Q: What does EAM (force field) give for intermetallic Ta₅Au [Cmmm] (remark: doubtful: it relaxed to a cell whose proportions differ from the given one's by over 8%)?
A: The lowest Γ-point phonon frequency excluding acoustic modes (imaginary reported as negative) is 55.98 1/cm.

Q: What does TASK give for Cs2SiCl6 [Fm-3m]?
A: The calculated bandgap energy is 4.98 eV.

Task: estimate the r2SCAN+D3(BJ) result for the indium aluminum sulfide In₃AlS₆ [Cm] (remark: without LO-TO splitting).
Answer: highest phonon wavenumber at q = 0 (without LO–TO splitting) 545 1/cm

Task: estimate the TASK result for Ba₂Sr₂As₂O [I4/mmm].
Answer: average electron effective mass 0.31 mₑ

Q: What does TPSS give for intermetallic Mg₂Rh [I4/mcm]?
A: The electronic density of states near the Fermi level (within about 0.2 eV) is 0.367 states/eV per atom.

Q: What does r2SCAN give for Ga₂PN [P4/mmm] ((001) biaxial strain, ε = -1.2%)?
A: The lowest Γ-point phonon frequency excluding acoustic modes (imaginary reported as negative) is -248.7 1/cm.

Q: What does LDA give for the cesium rubidium mercury fluoride CsRbHgF₆ [P3m1] (remark: doubtful: it includes the strain energy of another functional's geometry)?
A: The ΔE_f is -1.97 eV/atom.

Q: What does PET-MAD-S 1.6 (machine-learned potential) give for intermetallic Ru₃CdAl₄ [Pmmm]?
A: The bulk elastic modulus is 165 GPa.